Calculated properties

compound  system  functional  remark  binding energy E_b of the cobalt 2p3/2 level with respect to the Fermi energy after calibration to one experimental line [eV]
Co(0001), with a full layer of H in fcc hollows  surface Co atom (bonded to 12 Co; 2.0 Å below the surface's top heavy atom; one of 16 alike)  RPBE ΔSCF on r2SCAN+rVV10 geometries  its calibration, in a metal, may not carry over; about the mean of a spin-split line  778.28
(111)-oriented CoSi2 with a bare surface ending in the atomic planes Si, Co, Si  surface Co atom (bonded to H and 7 Si; 0.6 Å below the adsorbate-free surface's top heavy atom) beside reacted HBr (split into Br (on Co and Si) and H (on Co)), areal coverage of 0.91 per square nanometer  RPBE ΔSCF on r2SCAN+rVV10 geometries  its lab check passed, but had no case like this; its calibration, in a metal, may not carry over; other products may be lower  778.59